Calculated properties

compound; space group; system; method; lowest plasma energy E_p over electric-field directions [eV]; plasma frequency anisotropy ω_p,mid/ω_p,max along the principal axes; photon-energy span of the optically clear window above the lowest-lying plasmon mode [eV]; reflectivity R(λ = 633 nm) [%]; plasmonic figure of merit −ε′/ε″ at 633 nm; CIELAB lightness
LiMgAu2Sn2; #115; wavelength: 633, thickness: 10; PBEsol; 6.21; 1; 0.00; 80; 2.32; 81